BeGeF4 [Pnma] | rev-vdW-DF2 | effective mass of electrons 1.04 m0
hafnium tin oxide Hf2SnO6 [P-3m1] | SCAN | directionally averaged hole effective mass (harmonic mean) 0.962 m0
ZnMgGe2O6 [C2/c] | SevenNet-l3i5 (machine-learned potential) | modulus of rigidity (Hill average) 38.66 GPa | Hill Young's modulus EH 95.64 GPa | ν (Hill average) 0.237 | aggregate compressional wave velocity VP 4.874 km s⁻¹ | transverse sound velocity vt of the polycrystalline aggregate 2.862 km s⁻¹ | Debye temperature from elastic wave velocities 416.7 K
L12 TiPt3 [Pm-3m], +1% biaxial strain in the (110) plane, other dimensions held | PBEsol (remark: doubtful: the k-mesh, or the interpolation on it, may be too coarse) | DOS within ~0.2 eV of EF 0.370 states/eV per atom